Simulation summary

La–Gd co-doped polar o-phase HfO₂ (Pca2_1) with La on 3.12% and Gd on 3.12% of cation sites, compensated by vacancies on 1.56% of O sites, stress-free, single Hf₃₀LaGdO₆₃ special quasirandom structure, collective polarization reversal through the Pbcm intermediate with oxygen crossing the cation planes / DFT-PBEsol (remark: not checked against measurements) / polarization switching barrier: 152.5 meV per formula unit / end-point energy difference of the switching path (final minus initial) at fixed dopant arrangement: -3.9 meV per formula unit / switched charge density along c divided by two (P_s): 66.3 μC cm⁻²
In-doped wurtzite Al₀.₆₇Sc₀.₃₃N with In on 4.17% of cation sites, stress-free, one Al₃₀Sc₁₆In₂N₄₈ SQS, homogeneous ferroelectric reversal along the path through the layered-hexagonal nonpolar reference / DFT (r2SCAN) (remark: not checked against measurements) / polarization switching barrier: 104.0 meV per formula unit / end-point energy difference of the switching path (final minus initial) at fixed dopant arrangement: 2.7 meV per formula unit / switched charge density along c divided by two (P_s): 111.0 μC cm⁻²
polar orthorhombic (Pca21) Hf0.5Zr0.5O2 with Mg on 3.12% of the cation sites and compensating vacancies on 1.56% of the O sites, (001) film at 0% biaxial strain, one quasi-random Zr16Hf15MgO63 cell, uniform polarization reversal through the tetragonal structure / HSE06 on r2SCAN+rVV10 geometries (remark: not checked against measurements) / polarization switching barrier: 48.6 meV per formula unit
Ga- and F-doped o-Hf₀.₅Zr₀.₅O₂ (Pca2₁), Ga on 3.12% of cation sites and F on 1.56% of anion sites, stress-free, single Zr₁₆Hf₁₅GaO₆₃F special quasirandom structure, lowest-barrier path found without constraints for polarization reversal in 32 formula units / DFT (r2SCAN) (remark: not checked against measurements; its saddle is one of uniform reversal) / polarization switching barrier: 48.2 meV per formula unit
polar orthorhombic (Pca21) ZrO2 with Y on 6.25% of the cation sites and compensating vacancies on 1.56% of the O sites, (001) film at 0% biaxial strain, one quasi-random Zr30Y2O63 cell, uniform polarization reversal with the polar and spacer layers swapping roles / HSE06 on r2SCAN+rVV10 geometries (remark: not checked against measurements) / polarization switching barrier: 32.4 meV per formula unit
polar orthorhombic ZrO₂ (space group 29) with cation-site Sr at 3.12% and compensating O vacancies on 1.56% of the O sublattice, (001) layer, -1% biaxial strain, one quasi-random Zr₃₁SrO₆₃ structure, lowest polarization-inversion path found with no constraint on the path, 32 formula units / DFT-PBEsol (remark: not checked against measurements) / polarization switching barrier: 25.9 meV per formula unit
wurtzite AlN co-doped with Ca (4.17% of cation sites) and Ti (4.17% of cation sites), stress-free, one Al₄₄Ca₂Ti₂N₄₈ SQS, homogeneous ferroelectric reversal along the path through the layered-hexagonal nonpolar reference / DFT-PBEsol (remark: not checked against measurements) / polarization switching barrier: 168.2 meV per formula unit / end-point energy difference of the switching path (final minus initial) at fixed dopant arrangement: 4.7 meV per formula unit / switched charge density along c divided by two (P_s): 129.8 μC cm⁻²
Si-substituted Pca2₁ HfO₂, 6.25% of cation sites, (001) film, -2% biaxial strain, Hf₃₀Si₂O₆₄ SQS cell, homogeneous polarization switching via the tetragonal phase / DFT (r2SCAN) (remark: not checked against measurements; the tetragonal structure is distorted) / polarization switching barrier: 56.6 meV per formula unit / end-point energy difference of the switching path (final minus initial) at fixed dopant arrangement: 11.4 meV per formula unit / switched charge density along c divided by two (P_s): 50.0 μC cm⁻²